{"compound": "Cu3Mn2O8", "space_group": "P-1", "method": "r2SCAN+U", "nearest neighbours (Mn–O) [Å]": 1.64, "nearest neighbours (Cu–O) [Å]": 1.90}
{"compound": "C6H16N6O6", "space_group": "P2_1/c, no. 14", "method": "r2SCAN+rVV10", "mean Bader basin volume (C) [Å³]": 6.4, "mean Bader basin volume (H) [Å³]": 2.4, "mean Bader basin volume (O) [Å³]": 17.1, "mean Bader basin volume (N) [Å³]": 16.7}
{"compound": "Cs2YbBrCl3", "space_group": "I4mm, no. 107", "method": "DFT-HSE06", "theoretical band gap [eV]": 2.9}
{"compound": "Ti-Fe-Al compound TiFe2Al5", "space_group": "I4/mmm, no. 139", "method": "DFT-r2SCAN", "states at the Fermi level per eV per atom of its element (Ti 3d)": 0.94, "states at the Fermi level per eV per atom of its element (Fe 3d)": 0.89, "states at the Fermi level per eV per atom of its element (Al 3p)": 0.13}